{"formula": "Al2GeSiO7", "sg": "Cm", "case": "(010) surface, t_film = 3.9 Å", "xc": "DFT (PBEsol)", "E_vac − E_CBM [eV]": 4.53}
{"formula": "GeSi2N4", "sg": "P21/m", "case": "(010) surface, t_film = 4.4 Å", "xc": "DFT (PBE)", "E_vac − E_CBM [eV]": 5.16}
{"formula": "Sn2F3I", "sg": "Cmcm", "case": "(110) surface, t_film = 4.1 Å", "xc": "HSE06@PBE", "E_vac − E_CBM [eV]": 2.57}
{"formula": "zinc blende CdSe", "case": "(110) surface, t_film = 11.0 Å", "experiment": "CdSe (hexagonal, P63mc): electron affinity = 4.95 eV", "xc": "DFT (PBEsol)", "E_vac − E_CBM [eV]": 4.59}